Q: What does rev-vdW-DF2 give for the band of the O-H stretch of OH bonded to Hf (the higher in wavenumber of 2 such; one mode per cell) at the reacting site after the step O-HfCl2(OH)* + H2O → O-HfCl(OH)2* + HCl (earlier: HfCl4 binds at O-H and loses Cl as HCl, then H2O replaces the grafted group's Cl with OH, releasing HCl) on α-cristobalite SiO2(101) with 4.9 single silanols per nm² (1.6 nm² cell) (remark: not checked against measurements; the product may have lower forms)?
A: The infrared intensity (per cell, field normal to the surface) is 80 km/mol.